- orthorhombic Tl₂Pb₂O₃ (space group Pnna, #52), temperature: 300: Boltzmann equation in PET-MAD, on a structure that the potential relaxed and DFT didn't direction-averaged lattice thermal conductivity at 300 K from the phonon BTE with a machine-learning interatomic potential 0.74 W m⁻¹ K⁻¹, phonon thermal conductivity in the direction of highest conductivity at 300 K from Boltzmann transport calculations with an ML potential 1.02 W m⁻¹ K⁻¹, phonon thermal conductivity κ_ph in the direction where it is lowest, from the Boltzmann equation with an ML potential at 300 K 0.58 W m⁻¹ K⁻¹, ratio of largest to smallest principal lattice thermal conductivity at 300 K from the phonon Boltzmann equation with a machine-learnt potential 1.77, average isotopically pure lattice thermal conductivity at 300 K (BTE, machine-learning potential) 0.74 W m⁻¹ K⁻¹, average phonon linewidth-to-frequency ratio at 300 K from the Boltzmann transport equation with a machine-learned interatomic potential 7.17 %
- Cr2ZrVO6 (space group P-31c): r²SCAN net spin moment 0.00 μ_B/atom